Calculated properties

| crystal | symmetry | system | theory | remark | result |
|---|---|---|---|---|---|
| a-InGaZnO4 | - | O atom (bonded to 2 In, 1 Ga and 1 Zn at 1.86 to 2.27 Å), defect-free, quenched sample 1 | r²SCAN with semicore states | such values missed their lab check; a learned potential made the glass | ¹⁷O QCC (C_Q) 1.75 MHz |
| isolated Sb adatom on H-passivated Si(111) with one H per top-layer Si atom | - | unreacted with the surface | HSE06+D3(BJ)//r²SCAN+rVV10 | the same calculation in r2SCAN+rVV10 missed its lab check; rests on an intact structure that is metastable against reacting with the surface | single-atom adsorption strength relative to the gas-phase atom (higher = more strongly bound) 0.28 eV |
| monoclinic HfO2 | - | Te_O defect, on the O site with 3 Hf neighbours at a mean 2.08 Å, net spin 0 μB at charge +2 and 1 μB at charge +1 | HISS | it has rearranged away from the named sites; one charge is never the lowest (negative U); the host also self-traps holes; such values missed their lab check | vertical photoluminescence energy for hole capture at charge +1 1.85 eV; vertical optical ionization energy, hole to the valence band, initial charge state +2 5.60 eV |
| Ga/Nb co-doped tetragonal HfO2 (P42/nmc) with 12.5% Ga and 12.5% Nb on the cation sites | - | stress-free, one quasi-random Hf24Ga4Nb4O64 cell | r²SCAN+rVV10 | this method missed its lab check; the tetragonal cell is distorted, and is tetragonal only on average | energy referenced to the polar Pca21 structure -1.5 meV per formula unit |
| gas-phase ion-pair formation e⁻ + Ru(EtCp)Me(CO) → Ru(EtCp)(CO)⁺ + CH3⁻ + e⁻ | - | - | ωB97M-V//ωB97X-D3(BJ) | not checked against measurements | minimum energy thermochemically required for the reaction at 0 K 8.68 eV |
| α-cristobalite SiO2(101) with 4.9 single silanols per nm² | - | reaction O-HfCl3* + H2O → O-HfCl2(OH)* + HCl (co-reactant's ligand exchange; following O-H* + HfCl4 → O-HfCl3* + HCl; the grafted Hf is bonded to one O and one OH of the surface), 1.63 nm² cell | r²SCAN+rVV10 | this method missed its lab check on barriers | transition-state energy relative to the adsorbed state 1.03 eV; transition state energy with respect to the isolated reactants -0.01 eV; activation energy of the reverse reaction starting from the adsorbed products 0.00 eV; overall reaction barrier, maximum energy rise from any state to a subsequent state, including product desorption 1.33 eV |
| pristine Rh(111) | - | F atom (bonded to Mo, and to Rh of the surface; one of 4 alike) of intact adsorbed MoF6, coverage 1.01 per nm² | RPBE ΔSCF on r²SCAN+rVV10 geometries | its lab check passed, but had no case like this | F 1s binding energy (referenced to the Fermi level, calibrated to one measured line) 683.08 eV |
| decomposition of chemisorbed or physisorbed IrH(CO)3 to surface-bound Ir(CO)3 and H on Al/Ir-terminated IrAl(110) | - | - | RPBE//rev-vdW-DF2 | this method puts whole depositions too far uphill | ΔE_rxn (species adsorbed separately) -0.52 eV |
| two-atom system of uncharged Be and Sn in free space | - | lowest electronic state found, head-on collision, by centre-of-mass energy | scalar-relativistic LDA | not checked against measurements | classical turning point at 1000 eV 0.368 Å; classical turning point at 3000 eV 0.2297 Å |
| ligand-exchange pathway from RuF5 + SiH2Cl2 to RuClF4 + SiH2ClF in the gas phase | - | - | ωB97M-V//ωB97X-D3(BJ) | - | Eckart transmission coefficient for the highest-energy transition state at 100 °C 1; Eckart transmission coefficient for the highest-energy transition state at 200 °C 1; Eckart transmission coefficient for the highest-energy transition state at 300 °C 1; Eckart transmission coefficient for the highest-energy transition state at 400 °C 1 |
| monoclinic ZrO2 | P21/c | interstitial Zr, charge -1, spin 1/2, about C1 symmetry, nucleus: Zr with 7 O at 2.04 to 2.34 Å, 4.19 Å from the atom with the most spin | DD-PBE0 on HSE06 geometries | hardly checked against measurements for such a metal; the orbital term is left out, and may be large; the isotropic part lacks core polarization | ⁹¹Zr anisotropic hyperfine coupling constant b (A∥ = a + 2b) 1.52 MHz |
| bare W(110) surface | - | H2O adsorbed on a full inhibitor layer of 2,2,6,6-tetramethyl-3,5-heptanedione (enol) (bound by Hthd → C11H19O2* + ½ H2; 1.3 per nm²), 1.48 nm² cell, gas at 10 Pa | transition-state theory on rev-vdW-DF2//r²SCAN+rVV10 | r2SCAN+rVV10 missed its lab check on layers' densities and losses | log10 of the equilibrium fractional coverage by the intact molecule at 250 °C, ignoring reactions -6.5 |
| adsorbed Al(C2H5)2F on the Al-terminated γ-TiAl(110) surface | - | - | rev-vdW-DF2 | - | shortest Al(adsorbate)–Al(surface) bond length 2.64 Å; d_min(Al–Ti), adsorbate Al to surface Ti 2.89 Å; d_min(C–Al), adsorbate C to surface Al 2.28 Å; d_min(F–Al), adsorbate F to surface Al 1.86 Å; largest Al-C bond length inside the adsorbate 2.16 Å; longest C-C bond length in the adsorbate 1.54 Å |
| interstitial C near SiO2 on the (0001) and (000-1) faces of 4H-SiC | - | 0.9 Å into the amorphous SiO2 from interface 1, the Si face, (0001), of 4H-SiC against SiO2, bonded to 1 C + 1 O + 1 Si at charge +2, bonded to 1 C + 2 Si at charge -2 | HSE06 hybrid DFT | one site in one model; the defect moves or rebonds away from this site | net spin magnetic moment in charge state -1 1 Bohr magnetons; shortest interatomic distance from the C atom to a bonded neighbor, C, charge state -1 1.353 Å; IAO-based partial atomic charge on C at total charge -1 -0.55 e; largest atomic Hirshfeld spin population, on Si, charge state -1 0.56 Bohr magnetons |
| bare Ru(0001) surface | - | tetrakis(dimethylamido)hafnium adsorbed on a full inhibitor layer of butylamine (bound by BuNH2 → C4H10N* + ½ H2; 2.5 per nm²), less one molecule per cell,, 1.57 nm² cell | transition-state theory on optB88-vdW//r²SCAN+rVV10 | not checked against measurements; with estimated vibrations | Arrhenius activation energy E_a,des for desorption of the intact molecule, T = 250 °C 1.63 eV; log10(k_des/s⁻¹) for molecular desorption at 150 °C 4.2; log10(k_des/s⁻¹) for molecular desorption at 250 °C 7.9; log10(k_des/s⁻¹) for molecular desorption at 350 °C 10.4 |
| a-InGaZnO (In:Ga:Zn = 1:2:1) | - | nearest metal to an H on metal at an O vacancy holding one H (charge +1) | r2SCAN meta-GGA | such values missed their lab check; a learned potential made the glass; some sites include a lasting rearrangement of the glass | gallium-71 quadrupolar coupling magnitude C_Q averaged across 8 sites where the atom is gallium 18.6 MHz; ⁷¹Ga nuclear quadrupole coupling constant C_Q (smallest absolute value, 8 sites with Ga in that position) 3.8 MHz; greatest absolute value of e²qQ/h (C_Q) for ⁷¹Ga among 8 such sites occupied by gallium 29.9 MHz; 1σ dispersion of the absolute quadrupole coupling constant C_Q of gallium-71 over 8 sites occupied by gallium 8.7 MHz |
| InGaZnO4 (R3m) with Ge on 6.25% of the Ga sites (7.7×10²⁰ cm⁻³) | - | crystal with Ga and Zn in separate layers, periodic array of neutral dopants, at the undoped r2SCAN lattice, no spin-orbit coupling | LAK on r²SCAN geometries | the same calculation in HSE06 missed its lab check | computed change in E_g with doping (host-like valence edge to host-like conduction edge) -0.046 eV |
| β-Ga2O3 | C2/m, no. 12 | N_O defect, charge 0, spin 1/2, on the O site with 3 Ga at a mean 1.87 Å, about Cs symmetry, nucleus: N with 3 Ga at 1.88 to 1.96 Å, part of the defect and with the most spin | DD-PBE0 on HSE06 geometries | - | ¹⁴N Fermi contact hyperfine constant 34.0 MHz; axial part b of the ¹⁴N hyperfine interaction (A∥ = a_iso + 2b) 41.5 MHz; e²Qq/h (¹⁴N) 4.28 MHz; Voronoi spin population of the atom 0.889 electrons |
| wurtzite ZnO doped with 33.3% Mg on the cation sites | - | (0001) film at 0% biaxial strain, one quasi-random Zn32Mg16O48 cell, uniform polarization reversal through the layered hexagonal structure | r²SCAN+rVV10 | - | volume per cation site at the transition state 21.25 Å^3; axial ratio c/a at the transition state 1.445; computed band gap (at the transition state) 2.4 eV |
| Co substituting for Si at the Σ9 (221)[1-10] symmetric tilt grain boundary in fluorite CoSi2 | - | substituting on the most compressed Si site, one antisite atom per 1.27 nm² | r2SCAN meta-GGA | not checked against measurements; a lower, rearranged form isn't counted; the antisite atom relaxes over 1 Å off that site | ΔE_seg from a substitutional site in bulk CoSi2 (negative = attractive) -0.05 eV |
| H-terminated GaN(000-1) | - | neutral In atom on Ga's site, H on three top atoms in four, 1.05 nm² cell | RPBE//r²SCAN+rVV10 | r2SCAN+rVV10 missed its lab check | E_seg (layer 6 → layer 2), negative if favorable -0.06 eV; energy of the atom in the fourth layer relative to the sixth layer -0.05 eV |
| magnesium-doped HfO2 in the polar Pca2_1 phase, Mg on 3.12% of cation sites with compensating V_O on 1.56% of O sites | - | (111) film at -1% biaxial strain, one quasi-random Hf31MgO63 cell, lowest unconstrained path found for polarization reversal in 32 formula units | DFT-LDA | not checked against measurements | barrier height for polarization switching 36.1 meV per formula unit |
| polar orthorhombic (Pca21) ZrO2 with Ga on 3.12% of the cation sites and F on 1.56% of the anion sites | - | stress-free, one quasi-random Zr31GaO63F cell | r²SCAN+rVV10 | - | crystal volume per cation-sublattice site 33.86 Å^3; avg. polar displacement of anions vs. ideal fluorite lattice sites 0.272 Å |
| surface reaction CH2C(CH)NH2(ads) → CH2C(C)NH2(ads) + H(ads) on the Mo/N-terminated (001) plane of β-Mo2N | - | - | harmonic transition-state theory on r²SCAN+rVV10//rev-vdW-DF2 | the same calculation in rev-vdW-DF2 missed its lab check on barriers; the program warned about an electronic state | log10 of the forward rate constant in s⁻¹ at 200 °C 10.4; log10 of the forward rate constant in s⁻¹ at 300 °C 10.9; log10 of the forward rate constant in s⁻¹ at 400 °C 11.2; common logarithm of the rate constant of the back reaction in s⁻¹ per site, at 300 °C and unit coverages 9.3 |
| Te-substituted 3C-SiC (F-43m) at a doping level of 3.0×10²¹ atoms/cm³ (6.25% of Si lattice positions) | - | periodic array of neutral dopants, at the undoped r2SCAN lattice, no spin-orbit coupling | LAK on r²SCAN geometries | the same calculation in HSE06 missed its lab check; the Fermi level is uncertain | Fermi energy measured from the top of the valence band 3.161 eV |
| 2H-MoS2 | - | Si_Mo defect | r²SCAN+rVV10 with HSE06 band edges | - | zero-phonon line energy E_ZPL for capture of a hole by the defect with charge -2 0.82 eV; E_rel (h⁺ capture at q = -2) 0.03 eV; free-to-bound emission linewidth at 300 K (hole capture in charge state -2) 0.09 eV |
| fragmentation SiH3CH3(a) → CH3(a) + SiH3(a) on (210)-oriented TiSi with silicon termination (axis convention b < c < a) | - | - | harmonic transition-state theory on rev-vdW-DF2 | this method missed its lab check on barriers | log10 of the forward rate constant in s⁻¹ at 200 °C 0.8; log10 of the forward rate constant in s⁻¹ at 300 °C 2.8; log10 of the forward rate constant in s⁻¹ at 400 °C 4.3; common logarithm of the rate constant of the back reaction in s⁻¹ per site, at 300 °C and unit coverages 6.4; log10 of the reaction probability per gas-surface collision at 300 °C -3.9 |
| β-Si3N4(0001) with 6.0 NH2 and 6.0 NH per nm² | - | reaction N-HfCl2(NH2)* + NH3 → N-HfCl(NH2)2* + HCl (co-reactant's ligand exchange; following N-H* + HfCl4 → N-HfCl3* + HCl and then N-HfCl3* + NH3 → N-HfCl2(NH2)* + HCl; the grafted Hf is bonded to one N and three NH2 of the surface), 1.50 nm² cell | rev-vdW-DF2//r²SCAN+rVV10 | not checked against measurements | adsorption energy prior to reaction, negative for binding -0.43 eV; energy of reaction between isolated reactants and isolated products 1.26 eV; reaction energy ΔE, separated reactants → adsorbed products (before desorption) -0.42 eV; desorption energy of the gas-phase product 1.68 eV |
| gas-phase dissociative ionization e⁻ + AlMe(OEt) → Al(OEt)⁺ + CH3 + 2 e⁻ | - | - | r²SCAN-D4//ωB97X-D3(BJ) | not checked against measurements | minimum energy thermochemically required for the reaction at 0 K 9.88 eV |
| gas-phase reaction HfCp(OtBu)3 → HfCp(OH)(OtBu)2 + Me2C=CH2 | - | - | transition-state theory on PBE0-D3(BJ) | not checked against measurements | log10 of the first-order rate coefficient at the high-pressure limit, in s⁻¹, at 200 °C -14.5; log10 of the first-order rate coefficient at the high-pressure limit, in s⁻¹, at 300 °C -9.7; log10 of the first-order rate coefficient at the high-pressure limit, in s⁻¹, at 400 °C -6.4 |
| an adatom of Sb on free-standing monolayer 1T-HfS2 | - | - | HSE06 hybrid DFT | a further charge may be stable; a charge is only barely stable | most stable charge state for E_F at midgap 1 e; most positive stable charge state 2 e; minimum stable charge state -1 e |
| gas-phase reaction Hf(NMe2)4(PMe3) → Hf(NMe2)4 + PMe3 | - | - | r²SCAN-D4//PBE0-D3(BJ) | not checked against measurements | ΔH_diss(298 K) of the bond 47.9 kJ mol⁻¹ |